Within detailed balance with unit sticking on RPBE//rev-vdW-DF2, AlCpCl2 adsorbed on Al/Ir-terminated IrAl(110) (remark: the same calculation in rev-vdW-DF2 missed its lab check on binding energies) is found to have a log10(kd/s⁻¹) for desorption at 200 °C of 5.6, a log10(kd/s⁻¹) for desorption at 300 °C of 8.0 and a log10(kd/s⁻¹) for desorption at 400 °C of 9.7.
Interstitial nitrogen (Nᵢ) diffusion in Ti (P6₃/mmc) (∥ [001] (fastest axis), P_N₂ = 1 bar, hypothetical dilute solid solution with no compound formed) was studied in PBEsol + harmonic transition-state theory on rescaled r²SCAN geometries and vibrations (remark: the same calculation in r2SCAN missed its lab check on diffusivities; beyond the dilute limit, so only a formal value), where its log10 permeability in atoms/(m·s) at 100 °C equals 42.6, its log10 permeability in atoms/(m·s) at 400 °C equals 31.8 and its log10 permeability in atoms/(m·s) at 800 °C equals 26.9.
Ni(cyclo[C(CHCH3)CHCHCHCH])(EtCp) adsorbed on Al/Ni-terminated NiAl(110) was studied in rev-vdW-DF2, where its shortest Ni-Al distance (adsorbate Ni, surface Al) equals 2.45 Å, its nearest-neighbor distance from adsorbate Ni to surface Ni equals 2.51 Å, its shortest C-Ni distance (adsorbate C, surface Ni) equals 2.06 Å, its shortest C-Al distance (adsorbate C, surface Al) equals 2.05 Å, its longest carbon-carbon bond length in the adsorbate equals 1.53 Å and its longest Ni-C bond length in the adsorbate equals 2.29 Å.
InGaZnO₄ (space group R3m) doped with 3.1×10²¹ cm⁻³ Ge on 25% of the Ga sites (crystalline, Ga and Zn in distinct layers, ordered neutral dopants, lattice constants fixed at pristine r2SCAN values, SOC neglected) was studied in LAK on r²SCAN geometries (remark: not checked against measurements), where its free electrons per dopant equals 1.